Simulation summary

PBEsol+SOC predicts that a (101) film of NbPd (about 9 Å thick ({111} on the underlying cubic axes), with Mn for the outermost Nb) has a calculated Eg of 0.0 eV.
GGA-PBEsol gives the Mg-Ta-Rh compound MgTaRh2 [No. 123] (remark: without LO-TO splitting) a highest phonon wavenumber at q = 0 (without LO–TO splitting) of 290 cm-1.
HSE06 predicts that the (010) facet of FeSeS [No. 14] (11.0 Å film) has an EA of 3.9 eV.
GGA-PBEsol predicts that the (11-20) facet of Mg-Au-Zn-Al compound MgAu2ZnAl [No. 156] (8.9 Å film) has a surface formation energy of 1.0 J m-2.